sulfur adsorption system on fcc iridium (111) with one adsorbed atom per cell (simulation cell covering 102 Å² of surface) was studied in PBEsol + Boltzmann transport (remark: the same calculation in r2SCAN missed its lab check), where its diffuseness 1 - p of electron scattering (share of drift momentum lost, 0 if specular) equals 0.728, its added resistivity times thickness per surface of a thick film equals 4.28 μΩ cm nm, its diffuse-scattering cross-section per defect equals 19.7 Å² and its rise in resistivity times thickness over the clean surface's, scaled to one defect per nm² equals 1.16 μΩ cm nm.
bcc Mo(100) with one adsorbed Mo atom per cell (159 Å² surface cell) was studied in LAK + Boltzmann transport (remark: the same calculation in r2SCAN missed its lab check; the bare face reconstructs in this cell), where its diffuseness 1 - p of electron scattering (share of drift momentum lost, 0 if specular) equals 0.732, its added resistivity times thickness per surface of a thick film equals 9.84 μΩ cm nm, its diffuse-scattering cross-section per defect equals 15.6 Å² and its rise in resistivity times thickness over the clean surface's, scaled to one defect per nm² equals 2.10 μΩ cm nm.